Simulation summary

| compound | system | functional | remark | result |
|---|---|---|---|---|
| H-saturated Si(100)-2×1 (two H per dimer, one on each Si) | reaction Si-H* + SiHCl3 → Si-Cl* + SiH2Cl2 (ligand's swap with surface hydrogen), simulation box cross-sectional area: 1.18 nm2 | transition-state theory on rev-vdW-DF2//r2SCAN+rVV10 | not checked against measurements | log10(k/s⁻¹) from the adsorbed state at 300 °C 0.1; log10(k/s⁻¹) from the adsorbed state at 400 °C 2.0 |
| clean 2×1-reconstructed Si(001) surface with one Ge atom at the nearest like surface site to which the reaction site is not bonded | reaction PH3(g) → PH2* + H* (dissociative adsorption) at the two atoms of one dimer (bare Si and bare Si), slab model with a 2.36 nm² lateral cell | transition-state theory on RPBE//r2SCAN+rVV10 | r2SCAN+rVV10 missed its lab check on barriers; the adsorbed state is at another site | log10(k/s⁻¹) from the adsorbed state at 400 °C 7.5; log10(k/s⁻¹) from the adsorbed state at 600 °C 8.7; log10(k/s⁻¹) from the adsorbed state at 800 °C 9.4; log10(k/s⁻¹) from the adsorbed state at 1000 °C 9.9 |
| α-cristobalite SiO2(101) with 4.9 single silanols per nm² | reaction O-H* + AlMe2Cl → O-AlMeCl* + CH4 (first ligand exchange), 1.63 nm² cell | transition-state theory on rev-vdW-DF2//r2SCAN+rVV10 | r2SCAN+rVV10 missed its lab check on barriers | log10(k/s⁻¹) from the adsorbed state at 100 °C 6.0; log10(k/s⁻¹) from the adsorbed state at 200 °C 7.6; log10(k/s⁻¹) from the adsorbed state at 300 °C 8.6; log10(k/s⁻¹) from the adsorbed state at 400 °C 9.3 |